{"formula": "amorphous Al2O3 with 7.2 F per nm²", "case": "surface Al atom (bonded to 2 F and 2 O, and to C of the adsorbate; 1.0 Å below the adsorbate-free surface's top heavy atom) beside intact adsorbed InMe3, coverage 0.90 per nm²", "xc": "r2SCAN ΔSCF on r2SCAN+rVV10 geometries", "remark": "its lab check passed, but had no case like this; one small patch, and a learned potential made the glass; the surface is metastable, as it has a lower form; at best metastable, as a reacted form is lower; a bond of the surface opens", "Al 2p3/2 chemical shift referenced to the substrate's own Al 2p3/2 line [eV]": -0.15, "Al 2p3/2 initial-state shift vs. the substrate line [eV]": -0.28, "final-state component of the Al 2p3/2 CLS (referenced to the substrate line) [eV]": 0.13}
{"formula": "bare RuAl(110)", "case": "surface Al atom (bonded to 6 Ru and 2 Al, and to O of the adsorbate; level with the adsorbate-free surface's top heavy atom; one of 2 alike) beside reacted RuO4 (split into O2Ru (on Al and Ru) and 2 × O (on Al and Ru)), coverage 1.00 per nm²", "xc": "RPBE ΔSCF on r2SCAN+rVV10 geometries", "remark": "its lab check passed, but had no case like this; other products may be lower", "Al 2p3/2 chemical shift referenced to the substrate's own Al 2p3/2 line [eV]": 0.35}
{"formula": "pristine AlN (10-10) facet", "case": "surface Al atom (bonded to 3 N and H; 0.1 Å below the adsorbate-free surface's top heavy atom) beside reacted SiHMe3 (split into C2H7Si (on Al and N) and CH3 (on Al)), adsorbate coverage of 1.08 per nm²", "xc": "HSE06 ΔSCF on r2SCAN+rVV10 geometries", "remark": "its lab check passed, but had no case like this; other products may be lower", "Al 2p3/2 chemical shift referenced to the substrate's own Al 2p3/2 line [eV]": 0.45}
{"formula": "pristine NiAl (110) facet", "case": "surface Al atom (bonded to 6 Ni and 4 Al, and to O of the adsorbate; 0.1 Å above the adsorbate-free surface's top heavy atom; one of 2 alike) beside intact adsorbed HCOOH, adsorbate coverage of 1.08 per nm²", "xc": "RPBE ΔSCF on r2SCAN+rVV10 geometries", "remark": "its lab check passed, but had no case like this", "Al 2p3/2 chemical shift referenced to the substrate's own Al 2p3/2 line [eV]": 0.24}